{"formula": "vacancy-compensated Ba-doped Pca2₁ ZrO₂, Ba on 3.12% of cation sites and vacancies on 1.56% of O sites", "case": "biaxially strained (-2%) (001) film, single Zr₃₁BaO₆₃ SQS, coherent polarization reversal by exchange of the polar and nonpolar spacer layers", "xc": "r2SCAN+rVV10", "volume per cation site (TS) [Å³]": 33.40, "calculated band gap (at the transition state) [eV]": 4.22}
{"formula": "layered hexagonal phase of Al₀.₇₅Sc₀.₂₅N with an yttrium cation fraction of 8.33%, constrained to stay flat", "case": "pinned to the wurtzite polymorph's (0001) surface mesh, biaxial in-plane strain of -2%, cation disorder from a single Al₃₂Sc₁₂Y₄N₄₈ SQS", "xc": "r2SCAN+rVV10", "volume/cation [Å³]": 21.04, "c/a": 1.458, "mean in-plane stress (tensile positive) [GPa]": -36.8}